Computed values

formula, symmetry, case, functional, remark, result
ordered Hf₀.₅Zr₀.₅O₂, Pc, "W(Hf), polar orthorhombic phase, Hf and Zr in alternate (001) planes, charge 0, spin 1, about C1 symmetry, nucleus: Zr with 7 O at 2.04 to 2.26 Å, 3.44 Å from the atom with the most spin", r²SCAN on HSE06 geometries, -, net spin on the atom (in its Voronoi cell) 0.006 electrons
O vacancy with added N near the Si₄O₅N₂/Si(001) interface, -, 0.3 Å into the amorphous Si4O5N2 from interface 1, HSE06, one site in one model; not checked against measurements, binding energy (positive if bound) relative to a free N atom (charge 0 before and after) 4.85 eV; binding energy (positive if bound) relative to a free N atom (Fermi level at the VBM of Si) 4.86 eV; binding energy (positive if bound) relative to a free N atom (Fermi level at mid-gap of Si) 5.25 eV; binding energy (positive if bound) relative to a free N atom (Fermi level at the CBM of Si) 5.81 eV
monoclinic zirconium dioxide, -, "N(O)–Ti(Zr) center, charge +2, spin 1/2, on the O site with 3 Zr at a mean 2.09 Å, about C1 symmetry, nucleus: O with 3 Zr at 2.05 to 2.14 Å, 2.83 Å from the atom with the most spin", HSE06, -, isotropic ¹⁷O hyperfine coupling a -5.02 MHz; axial ¹⁷O hyperfine coupling b (A∥ = a + 2b) -2.72 MHz; quadrupole coupling eQVzz/h of ¹⁷O -0.83 MHz; field-gradient asymmetry η 0.35; net spin on the atom (in its Voronoi cell) 0.015 electrons; net s spin on the atom (in its PAW sphere) 0.001 electrons
Ru(10-10) with 4.4 F per nm² on its terrace, -, "etch step *RuF4 + *F → RuF5(g) (the Ru is an adatom, and takes F from the terrace), 0.92 nm² cell", rev-vdW-DF2//r²SCAN+rVV10, not checked against measurements; its electronic state is in doubt; r2SCAN+rVV10's magnetism here may be an artefact, reaction energy (to the adsorbed product in its lowest form found) 0.43 eV
aqueous Si–N hydrolysis of the SiF₃-N(SiH₃)₂ cluster model of SiN_x with water as the attacking species, -, "4 further explicit waters, in pure water, associative path", PBE0-D3(BJ)/SMD//B3LYP-D4, this method missed its lab check; ωB97M-V's Si-N barriers are far below those from measured etch rates, "Gibbs energy barrier at 25 °C (largest rise from the reactants or any minimum reached first) 34.1 kJ/mol; log10 of the Eyring rate per bond in s⁻¹ (25 °C, in pure water) 6.8"
gas-phase reaction MoCp2 + Si(OH)(CH3)(OSiH3)2 → MoH(OSi(CH3)(OSiH3)2)Cp2, -, second reactant: a molecular model of a silanol beside a methyl; surface modeled: a low-k organosilicate, PW6B95-D3(BJ)//ωB97X-D3(BJ), not checked against measurements, "activation enthalpy at 298 K (from separated reactants, triplet path) 71.1 kJ/mol"
(0001) surface of β-Si₃N₄ with NH₂ and NH coverages of 6.0 and 6.0 nm⁻², -, "Ru atom (in a molecule with no bond to the surface; bonded to 10 C) of intact adsorbed Ru(EtCp)2, coverage 0.67 per nm²", r²SCAN on r²SCAN+rVV10 geometries, -, "Bader charge of Ru (ground state) 0.59 e; Bader charge of Ru (with the core hole, counting its charge) 0.37 e; adsorbate's gain of Bader electrons with the core hole (which overstates the charge transfer) 0.06"
cubic yttria, -, "Co(Y), charge +2, spin 3, on the Y site with 6 O at a mean 2.28 Å, about C1 symmetry, nucleus: O with 3 Y at 2.25 to 2.35 Å, 2.85 Å from the atom with the most spin", HSE06, "a lower, rearranged state exists", net p spin on the atom (in its PAW sphere) 0.657 electrons
tetragonal (P42/nmc) HfO2 with S on 1.56% of the anion sites, -, "stress-free, Hf32O63S cell", LDA, "the same calculation in r2SCAN+rVV10 missed its lab check; the tetragonal cell is distorted, and is tetragonal only on average; the cell is held, and may deform if free; functionals disagree widely", mean static permittivity (at fixed strain) 30.8; lowest principal static permittivity (at fixed strain) 19.6; middle principal static permittivity (at fixed strain) 35.1; highest principal static permittivity (at fixed strain) 37.7
adsorbate-free Mo(110), -, "band of the C-H stretch of CH3 bonded to C (one mode per cell) at the reacting site after the step Pt(MeCp)Me3 → Pt(MeCp)Me2* + Me*, 1.1 nm² cell", r²SCAN+rVV10, "not checked against measurements; other bonds also changed, which the equation doesn't show; the product may have lower forms", "infrared intensity (per cell, field normal to the surface) 1.6 km/mol"
single P atom adsorbed on W(110), -, -, r²SCAN+rVV10, -, distance to the nearest W atom (at its lowest site) 2.38 Å; height above the clean surface's outermost atom (at its lowest site) 1.71 Å; Bader charge (at its lowest site) -0.84 e; magnitude of its Hirshfeld spin moment (at its lowest site) 0.00 μB
diamond cubic Si, Fd-3m, "interstitial Cl, charge 0, spin 1/2, about C2 symmetry, nucleus: Si with 4 Si at 2.35 to 2.36 Å, 4.46 Å from the atom with the most spin, mean of 2 alike", HSE06, "the cell is far too small for this state; sensitive to the k-mesh; rough, as it's sensitive to the k-mesh; the isotropic part lacks core polarization", isotropic ²⁹Si hyperfine coupling a -14.1 MHz; axial ²⁹Si hyperfine coupling b (A∥ = a + 2b) -0.32 MHz